Crystal; Case; Method; Remark; ¹⁷O isotropic hyperfine coupling constant [MHz]; Smallest-magnitude ¹⁷O A-tensor principal component [MHz]; Intermediate-magnitude principal value of the ¹⁷O hyperfine tensor [MHz]; ¹⁷O hyperfine principal value (largest in magnitude) [MHz]
underdense amorphous InGaZnO4 of density 5.53 g/cm³; "O atom (neighbours Ga at 1.91 Å (which has 4 O), Zn at 1.99 Å (4 O), Zn at 1.99 Å (4 O), Zn at 2.07 Å (4 O); 2.94 Å from the defect) at an O vacancy (charge +1; the missing O was bonded to 1 In, 1 Ga and 1 Zn; nearest metals Ga at 1.7 Å, Zn at 1.9 Å, In at 2.3 Å, Ga at 2.8 Å and Ga at 3.3 Å)"; r2SCAN; "not checked against measurements; a learned potential made the glass; this form is never the stable one in HSE06"; -40.4; -29.6; -29.6; -62.0